According to transition-state theory on r²SCAN+rVV10, the reaction O-Ni(C5H5)* + NH3 → O-Ni(NH2)* + CpH (co-reactant's ligand exchange; following O-H* + NiCp2 → O-Ni(C5H5)* + CpH; the grafted Ni is bonded to one O of the surface) on hydroxylated α-cristobalite SiO$_{2}$(101) with 4.9 single silanols per nm² (1.63 nm² slab cell) (remark: this method missed its lab check on barriers; the products lie above the transition state) has a base-10 logarithm of the per-site rate (s⁻¹, per free site) of barrier crossing from the gas at 1 Torr and 200 °C of -8.6, a base-10 logarithm of the per-site rate (s⁻¹, per free site) of barrier crossing from the gas at 1 Torr and 300 °C of -6.7, a base-10 logarithm of the per-site rate (s⁻¹, per free site) of barrier crossing from the gas at 1 Torr and 400 °C of -5.4, a base-10 logarithm of the rate constant (s⁻¹) at 100 °C, with the adsorbed state as the initial state of -13.4, a base-10 logarithm of the rate constant (s⁻¹) at 200 °C, with the adsorbed state as the initial state of -7.9 and a base-10 logarithm of the rate constant (s⁻¹) at 300 °C, with the adsorbed state as the initial state of -4.3.